[r2SCAN-D4//ωB97X-D3(BJ)] gas-phase ligand exchange MoHCp(CO)3 + Al(CH3)3 → Mo(CH3)Cp(CO)3 + AlH(CH3)2 (remark: not checked against measurements): reaction enthalpy at 298 K = 83.3 kJ/mol
[DFT (PBEsol)] VSi2 (vanadium disilicide) in P6_222, No. 180, O atoms dispersed at random in the lattice interstices, 12.2 per 100 lattice sites, begun with parallel moments (remark: the interstitials may not be on their most stable site): rough share of the projected density of states at the Fermi level (on V) = 89 %, rough share of the projected density of states at the Fermi level (on Si) = 8 %, rough share of the projected density of states at the Fermi level (on O) = 3 %
[optB88-vdW//rev-vdW-DF2] H–P bond scission of PH* to H* + P* over the Al/Ru termination of RuAl(110) (remark: the same calculation in rev-vdW-DF2 missed its lab check): activation barrier from the adsorbed reactant = 0.32 eV
[G0W0@ωB97X-D3(BJ)//ωB97X-D3(BJ)] gaseous Si(OMe)2, name: dimethoxosilicon (remark: not checked against measurements): binding energy of occupied level 11 (counted from the highest, with levels of like energy grouped) = 22.7 eV, binding energy of occupied level 12 (counted from the highest, with levels of like energy grouped) = 31.2 eV